Simulation summary

Crystal & Space group & Method & Remark & Mixing enthalpy with respect to Immm Cs3AuI2 and Immm Cs3AuBr2 [meV per atom] \\
\hline
Cs3AuIBr & Imm2, #44 & WC & doubtful: it includes the strain energy of another functional's geometry & 3.493 \\